Calculated properties

Calculations on Co2Nd2SiC in No. 71 with r²SCAN yield an interband ε2 (0.5 eV) of 63, an interband ε2 (0.75 eV) of 48, an interband ε2 (1 eV) of 29, an interband ε2 (1.25 eV) of 25, an interband ε2 (1.5 eV) of 21 and an interband ε2 (2 eV) of 17.